| formula | space group | theory | shear elastic modulus [GPa] | elastic modulus (E) [GPa] | Poisson ratio | calculated density [g/cm^3] | inverse volume compressibility [GPa] | universal elastic anisotropy index | experiment |
|---|---|---|---|---|---|---|---|---|---|
| Rh3Mg3Si8 | F-43m | DFT (r2SCAN) | 52.4 | 138 | 0.32 | 4.47 | 125 | 0.09 | - |
| ordered ScSb0.5P0.5 | P6_3/mmc | DFT (r2SCAN) | 51.4 | 128 | 0.25 | 4.58 | 84.5 | 0.47 | - |
| Ni2Ge | P4/nmm | DFT (r2SCAN) | 21.6 | 62.2 | 0.44 | 8.69 | 179 | 50 | - |
| ScMg5Ag6 | Immm | DFT (r2SCAN) | 31.1 | 81.5 | 0.31 | 6.11 | 72.2 | 2.0 | - |
| Cu2Pd9Mn | P4/mmm | DFT (r2SCAN) | 54.1 | 147 | 0.36 | 11 | 172 | 1.4 | - |
| Mg3TcH7 | P63/mmc | DFT (r2SCAN) | 48.8 | 118 | 0.21 | 2.82 | 64.9 | 0.19 | - |
| Y3La | Cmmm | DFT (r2SCAN) | 21.1 | 50.8 | 0.21 | 4.89 | 28.7 | 1.8 | - |
| C11H12N4O8Zn2 | P-1 | r2SCAN+rVV10 | 8.6 | 23.0 | 0.34 | 2.22 | 17.0 | 5.4 | - |
| GaSc5Te4 | I4/m | DFT (r2SCAN) | 39.4 | 98.2 | 0.25 | 5.39 | 64.3 | 0.60 | - |
| Ni2WSi3 | Pmc2_1 | DFT (r2SCAN) | 117 | 293 | 0.26 | 8.33 | 197 | 0.37 | - |
| InCuY2Se4 | Cmcm | r2SCAN+rVV10 | 27.1 | 69.3 | 0.28 | 5.58 | 52.5 | 0.50 | - |
| Rb2ZnN12 | Pca2_1 | DFT (r2SCAN) | 7.6 | 19.8 | 0.29 | 2.70 | 15.2 | 0.81 | - |
| KSbO3 | Fd-3m | DFT (r2SCAN) | 83.0 | 206 | 0.24 | 4.81 | 132 | 0.22 | - |
| Bi2RhCa | P4/nmm | r2SCAN+rVV10 | 26.5 | 68.3 | 0.29 | 9.20 | 52.2 | 0.17 | - |
| Be3Ti | R-3m | DFT (r2SCAN) | 119 | 273 | 0.15 | 3.04 | 129 | 0.06 | density 3.008 g/cm³ (X-ray density) |
| ordered IrIn0.2Al0.8 | P4/mmm | DFT (r2SCAN) | 112 | 289 | 0.29 | 13.9 | 233 | 0.10 | - |